Calculated properties

Sr<sub>3</sub>In<sub>2</sub>P<sub>4</sub> (#58) by perturbation theory (r2SCAN) -> electronic contribution to the dielectric constant as entered in AMSET 8.5
AgCuZnSiSe<sub>4</sub> (#82) by perturbation theory (r2SCAN) -> electronic contribution to the dielectric constant as entered in AMSET 8.0
AgHgTeCl (#55) by perturbation theory (r2SCAN) -> electronic contribution to the dielectric constant as entered in AMSET 6.8
BaLa<sub>2</sub>O<sub>4</sub> (#227) by perturbation theory (r2SCAN) -> electronic contribution to the dielectric constant as entered in AMSET 3.7
Rb2WO4 (C2/m) by perturbation theory (r2SCAN) -> electronic contribution to the dielectric constant as entered in AMSET 2.5
BaSrMgP<sub>2</sub> (#36), temperature: 900, bands: hse06, carriers: electrons, doping: 19 by perturbation theory (r2SCAN) -> electronic contribution to the dielectric constant as entered in AMSET 7.2
AgZnInSe<sub>3</sub> (#8) by perturbation theory (r2SCAN) -> electronic contribution to the dielectric constant as entered in AMSET 7.8
Cd<sub>4</sub>GeS<sub>6</sub> (cadmium thiogermanate) (#9) by perturbation theory (r2SCAN) -> electronic contribution to the dielectric constant as entered in AMSET 5.6
ScGaS3 (Cmc21) by perturbation theory (r2SCAN) -> electronic contribution to the dielectric constant as entered in AMSET 6.0
BiZn2VO6 (P-1) by perturbation theory (r2SCAN) -> electronic contribution to the dielectric constant as entered in AMSET 4.6
CuCdGaS3 (Cm) by perturbation theory (r2SCAN) -> electronic contribution to the dielectric constant as entered in AMSET 7.1
Al2CO (R-3m) by perturbation theory (r2SCAN) -> electronic contribution to the dielectric constant as entered in AMSET 5.4
BaSnS<sub>3</sub> (#62) by perturbation theory (r2SCAN) -> electronic contribution to the dielectric constant as entered in AMSET 6.8
AgHgSI (P212121) by perturbation theory (r2SCAN) -> electronic contribution to the dielectric constant as entered in AMSET 5.6
K<sub>2</sub>AgTaTe<sub>4</sub> (#70) by perturbation theory (r2SCAN) -> electronic contribution to the dielectric constant as entered in AMSET 5.8
CsNaTe (P4/nmm) by perturbation theory (r2SCAN) -> electronic contribution to the dielectric constant as entered in AMSET 4.0
CaPb<sub>3</sub>Te<sub>4</sub> (#65) by perturbation theory (r2SCAN) -> electronic contribution to the dielectric constant as entered in AMSET 15.4
rock salt yttrium(III) nitride (#225) by perturbation theory (r2SCAN) -> electronic contribution to the dielectric constant as entered in AMSET 9.6
La<sub>2</sub>OSe<sub>2</sub> (#14) by perturbation theory (r2SCAN) -> electronic contribution to the dielectric constant as entered in AMSET 6.4
CdAl<sub>4</sub>Sb<sub>4</sub>S (#160) by perturbation theory (r2SCAN) -> electronic contribution to the dielectric constant as entered in AMSET 9.2
Mg2CdTe3 (Imm2), temperature: 600, bands: hse06, carriers: electrons, doping: 19 by perturbation theory (r2SCAN) -> electronic contribution to the dielectric constant as entered in AMSET 5.6
Ba<sub>2</sub>ZnAs<sub>2</sub> (#72) by perturbation theory (r2SCAN) -> electronic contribution to the dielectric constant as entered in AMSET 9.0
ordered PbSe<sub>0.5</sub>S<sub>0.5</sub> (#166) by perturbation theory (r2SCAN) -> electronic contribution to the dielectric constant as entered in AMSET 15.4
K2Mg3SiP4 (Ibam), temperature: 900, bands: hse06, carriers: holes, doping: 19 by perturbation theory (r2SCAN) -> electronic contribution to the dielectric constant as entered in AMSET 5.5
BaSnS<sub>2</sub> (#14) by perturbation theory (r2SCAN) -> electronic contribution to the dielectric constant as entered in AMSET 6.5
Ag<sub>2</sub>CdSiTe<sub>4</sub> (#82), temperature: 600, bands: hse06, carriers: electrons, doping: 19 by perturbation theory (r2SCAN) -> electronic contribution to the dielectric constant as entered in AMSET 9.1
cubic double perovskite barium zinc tungstate by perturbation theory (r2SCAN+U) -> electronic contribution to the dielectric constant as entered in AMSET 4.5
AgCd2InS4 (Cm) by perturbation theory (r2SCAN) -> electronic contribution to the dielectric constant as entered in AMSET 6.1
chalcopyrite CuGaS2 (I-42d), temperature: 600, bands: hse06, carriers: electrons, doping: 19 by perturbation theory (r2SCAN) -> electronic contribution to the dielectric constant as entered in AMSET 7.4
Sr<sub>3</sub>Ir(CN)<sub>3</sub> (#176) by perturbation theory (r2SCAN) -> electronic contribution to the dielectric constant as entered in AMSET 5.1
α-aluminum(III) oxide by perturbation theory (r2SCAN) -> electronic contribution to the dielectric constant as entered in AMSET 3.1
In<sub>2</sub>Se<sub>3</sub> (indium sesquiselenide) (#9) by perturbation theory (r2SCAN) -> electronic contribution to the dielectric constant as entered in AMSET 7.0